Computed values

Crystal & System & Theory & Remark & log10 of the uptake selectivity for Co(0001) over SiO2 (ratio of rates) at 250 °C & log10 of the uptake selectivity for Co(0001) over SiO2 (ratio of rates) at 350 °C \\
\hline
pair of bare Co(0001) and, as its reference, amorphous SiO2 with 4.1 OH/nm² & initial uptake of (ethylcyclopentadienyl)(pyrrolyl)ruthenium with no inhibitor, gas-phase precursor at a pressure of 10 Pa & transition-state theory on rev-vdW-DF2//r2SCAN+rVV10 (no better than guessing on published processes) & this method missed its lab check on sticking probabilities; first steps on ideal surfaces, not a film's selectivity; one patch of a glass that a learned potential made; the slab has a lower form; this approach missed its lab check on selectivity; uptake on Co(0001) may be too high; uptake on SiO2 is rough & 5.6 & 4.8 \\